First-principles data

YPbSn (Cmcm) was studied in r2SCAN meta-GGA, where its closest Sn–Sn contact distance equals 3.01 Å, its closest Pb–Pb contact distance equals 3.15 Å and its Y–Sn nearest-neighbor distance equals 3.20 Å. Within r²SCAN+rVV10, Rb3HgCl5 (I4/mcm) is found to have an ab-plane hole mass of 9.4 m₀ and a hole effective mass along c of 26 m₀. cobalt disulphide (Pa-3) was studied in r2SCAN meta-GGA, where its optical reflectivity R at 450 nm equals 41 %, its optical reflectivity R at 550 nm equals 36 %, its optical reflectivity R at 633 nm equals 35 % and its optical reflectivity R at 650 nm equals 34 %. Within r2SCAN meta-GGA, CsBe2ScF8 (R-3) is found to have a heat of formation of -3.7 eV per atom.